{"compound": "chalcostibite copper antimony disulphide", "system": "ε_biax = -1.6% in the (001) plane", "method": "WC", "E(ε) − E(0) [meV atom⁻¹]": 3.354, "average in-plane stress (tensile positive) [GPa]": -1.682}
{"compound": "AtH₂Na₃", "space_group": "I4/mmm, tetragonal", "system": "ε_biax = +2% in the (001) plane", "method": "rev-vdW-DF2", "E(ε) − E(0) [meV atom⁻¹]": 2.784, "average in-plane stress (tensile positive) [GPa]": 0.971}
{"compound": "rutile germanium(IV) oxide", "system": "shear strain of +3% between the [001] and [100] directions", "method": "rigid-ion Morse (force field)", "E(ε) − E(0) [meV atom⁻¹]": 4.462, "shear component of the stress tensor [GPa]": 5.065}
{"compound": "Br₃INb₂O₂", "space_group": "P1, triclinic", "system": "+3% strain applied along the [010] axis", "method": "optB88-vdW", "E(ε) − E(0) [meV atom⁻¹]": 6.057, "uniaxial tensile stress (negative in compression) [GPa]": 2.674}
{"compound": "LaO₆PtSb", "space_group": "P312, trigonal", "system": "ε_biax = +1.6% in the (0001) plane", "method": "MACE-MPA-0 (machine-learned potential)", "E(ε) − E(0) [meV atom⁻¹]": 4.744, "average in-plane stress (tensile positive) [GPa]": 3.339}
{"compound": "Cd3Zn2S4Se", "space_group": "R3m", "system": "-1.5% uniaxial strain along [11-20], other dimensions held", "method": "BEEF-vdW", "E(ε) − E(0) [meV atom⁻¹]": 1.782, "uniaxial tensile stress (negative in compression) [GPa]": -1.222}
{"compound": "BeS₄Zn₃", "space_group": "P-43m, cubic", "system": "+1.6% strain applied along the [001] axis", "method": "DFT (PBEsol)", "E(ε) − E(0) [meV atom⁻¹]": 0.962, "uniaxial tensile stress (negative in compression) [GPa]": 1.168}
{"compound": "AlIn₄P₄Sb", "space_group": "Imm2, orthorhombic", "system": "+0.75% strain applied along the [010] axis", "method": "DFT-LDA", "E(ε) − E(0) [meV atom⁻¹]": 0.397, "uniaxial tensile stress (negative in compression) [GPa]": 0.666}
{"compound": "Mg3ZnO4", "space_group": "P3m1", "system": "+1% uniaxial strain along [0001]", "method": "PET-MAD-S 1.6 (machine-learned potential)", "E(ε) − E(0) [meV atom⁻¹]": 0.678, "uniaxial tensile stress (negative in compression) [GPa]": 1.777}
{"compound": "delafossite AgInO2", "space_group": "R-3m", "system": "-2% uniaxial strain along [11-20]", "method": "WC", "E(ε) − E(0) [meV atom⁻¹]": 2.300, "uniaxial tensile stress (negative in compression) [GPa]": -2.520}
{"compound": "calcium difluoride", "space_group": "Fm-3m, cubic", "system": "shear strain of +3.38% between the [110] and [001] directions", "method": "DFT-LDA", "E(ε) − E(0) [meV atom⁻¹]": 1.768, "shear component of the stress tensor [GPa]": 1.305}
{"compound": "niobium diphosphide", "space_group": "C2/m, monoclinic", "system": "ε_biax = +0.5% in the (001) plane", "method": "r2SCAN+D3(BJ)", "E(ε) − E(0) [meV atom⁻¹]": 0.814, "average in-plane stress (tensile positive) [GPa]": 1.622}
{"compound": "magnesium tin nitride", "space_group": "I-42d, tetragonal", "system": "uniaxially strained by +2% along [100], zero transverse strain", "method": "PET-MAD-S 1.6 (machine-learned potential)", "E(ε) − E(0) [meV atom⁻¹]": 3.151, "uniaxial tensile stress (negative in compression) [GPa]": 3.535}
{"compound": "indium gallium zinc oxide", "space_group": "R3m, rhombohedral", "system": "-1% strain applied along the [0001] axis", "method": "r2SCAN meta-GGA", "E(ε) − E(0) [meV atom⁻¹]": 0.693, "uniaxial tensile stress (negative in compression) [GPa]": -1.895}
{"compound": "CaPbHf2O6", "space_group": "Imm2", "system": "+2% biaxial strain in the (100) plane", "method": "DFT (PBEsol)", "E(ε) − E(0) [meV atom⁻¹]": 10.39, "average in-plane stress (tensile positive) [GPa]": 6.096}
{"compound": "Al₄AsInSb₄", "space_group": "R3m, rhombohedral", "system": "-0.75% strain applied along the [11-20] axis", "method": "DFT (PBEsol)", "E(ε) − E(0) [meV atom⁻¹]": 0.342, "uniaxial tensile stress (negative in compression) [GPa]": -0.514}
{"compound": "tantalum digermanide", "space_group": "P6₂22, hexagonal", "system": "shear strain of +0.75% between the [0001] and [1-100] directions", "method": "MACE-MPA-0 (machine-learned potential)", "E(ε) − E(0) [meV atom⁻¹]": 0.295, "shear component of the stress tensor [GPa]": 0.775}
{"compound": "Ba₂Cd₃Ge₄Mg", "space_group": "C222, orthorhombic", "system": "ε_biax = +0.5% in the (001) plane", "method": "HSE06 hybrid DFT", "E(ε) − E(0) [meV atom⁻¹]": 0.337, "average in-plane stress (tensile positive) [GPa]": 0.417}
{"compound": "Cl₆GeRbSc", "space_group": "P312, trigonal", "system": "(10-10) biaxial strain, ε_∥ = -2.25%, ε_⊥ = 0", "method": "HSE06 hybrid DFT", "remark": "doubtful: two programs disagree under PBEsol", "E(ε) − E(0) [meV atom⁻¹]": 3.423}
{"compound": "wurtzite BeO", "space_group": "P63mc", "system": "+0.75% biaxial strain in the (11-20) plane", "method": "SCAN", "E(ε) − E(0) [meV atom⁻¹]": 0.963, "average in-plane stress (tensile positive) [GPa]": 3.893}
{"compound": "Cs₂GeHgSe₄", "space_group": "I-42m, tetragonal", "system": "-1.2% strain applied along the [110] axis", "method": "DFT (PBEsol)", "E(ε) − E(0) [meV atom⁻¹]": 0.207, "uniaxial tensile stress (negative in compression) [GPa]": -0.174}
{"compound": "In2Ga2As3Sb", "space_group": "P3m1", "system": "-1% biaxial strain in the (0001) plane", "method": "DFT (PBEsol)", "E(ε) − E(0) [meV atom⁻¹]": 2.004, "average in-plane stress (tensile positive) [GPa]": -1.214}
{"compound": "Ag₂BaP₂Sr", "space_group": "P-3m1, trigonal", "system": "ε_biax = -1.2% in the (0001) plane", "method": "DFT (PBEsol)", "E(ε) − E(0) [meV atom⁻¹]": 3.149, "average in-plane stress (tensile positive) [GPa]": -1.794}
{"compound": "GePd₂SiTi₂", "space_group": "R3m, rhombohedral", "system": "ε_biax = -1.2% in the (0001) plane", "method": "r2SCAN meta-GGA", "E(ε) − E(0) [meV atom⁻¹]": 4.487, "average in-plane stress (tensile positive) [GPa]": -3.585}
{"compound": "Al₃BN₂P₂", "space_group": "P-4m2, tetragonal", "system": "(001) biaxial strain, ε_∥ = +2.4%, ε_⊥ = 0", "method": "r2SCAN meta-GGA", "E(ε) − E(0) [meV atom⁻¹]": 15.88, "average in-plane stress (tensile positive) [GPa]": 7.847}
{"compound": "Ti3Au", "space_group": "P4/mmm", "system": "-1% biaxial strain in the (001) plane", "method": "EAM (force field)", "remark": "doubtful: it relaxed to a cell whose proportions differ from the given one's by over 8%", "E(ε) − E(0) [meV atom⁻¹]": 0.703, "average in-plane stress (tensile positive) [GPa]": -0.818}
{"compound": "ZrGeO4", "space_group": "I41/a", "system": "+1.5% biaxial strain in the (001) plane, other dimensions held", "method": "rigid-ion Morse (force field)", "E(ε) − E(0) [meV atom⁻¹]": 9.778, "average in-plane stress (tensile positive) [GPa]": 9.530}
{"compound": "Al₂RuTi", "space_group": "F-43m, cubic", "system": "ε_biax = -1.2% in the (001) plane", "method": "DFT (PBEsol)", "E(ε) − E(0) [meV atom⁻¹]": 1.040, "average in-plane stress (tensile positive) [GPa]": -0.968}
{"compound": "ordered Ge₀.₇₅Si₀.₂₅", "space_group": "Pmma, orthorhombic", "system": "ε_biax = -3% in the (010) plane", "method": "DFT (PBEsol)", "E(ε) − E(0) [meV atom⁻¹]": 21.55, "average in-plane stress (tensile positive) [GPa]": -5.131}
{"compound": "BrCs₂IO₈", "space_group": "I-4m2, tetragonal", "system": "ε_biax = +0.5% in the (001) plane", "method": "DFT-LDA", "E(ε) − E(0) [meV atom⁻¹]": 0.144, "average in-plane stress (tensile positive) [GPa]": 0.230}
{"compound": "ordered In₀.₂Al₀.₈P", "space_group": "R3m, rhombohedral", "system": "(0001) biaxial strain, ε_∥ = +1%, ε_⊥ = 0", "method": "BLYP+D3(BJ)", "E(ε) − E(0) [meV atom⁻¹]": 2.627, "average in-plane stress (tensile positive) [GPa]": 1.896}
{"compound": "Ge₇SiSn₄", "space_group": "P3m1, trigonal", "system": "(0001) biaxial strain, ε_∥ = -3%, ε_⊥ = 0", "method": "MACE-MPA-0 (machine-learned potential)", "E(ε) − E(0) [meV atom⁻¹]": 22.45, "average in-plane stress (tensile positive) [GPa]": -4.795}